Calculations on the hydrogen interstitial in Sr2BiVO6 (space group Cmc21) with derived from HSE06, and from the study of a defect (r2SCAN, against HSE06's band edges) yield a formation energy of H⁺ at hydrogen's donor level of 1.75 eV. Calculations on the hydrogen interstitial in Pb4Zr3TiO12 (space group I4mm) with derived from HSE06, and from the study of a defect (r2SCAN, against HSE06's band edges, with one trapped carrier's self-interaction removed), and from the study of a defect (r2SCAN, against HSE06's band edges) yield a formation energy of H⁺ at hydrogen's donor level of 1.30 eV. Calculations on interstitial H in PrErO3 (space group Pnma) with derived from HSE06, and from the study of a defect (r2SCAN, against HSE06's band edges) (remark: 4f levels left out) yield a formation energy of H⁺ at hydrogen's donor level of 1.86 eV. Calculations on the hydrogen interstitial in Ca2Ta2O7 (space group P21) with derived from HSE06, and from the study of a defect (r2SCAN, against HSE06's band edges) yield a formation energy of H⁺ at hydrogen's donor level of 1.68 eV.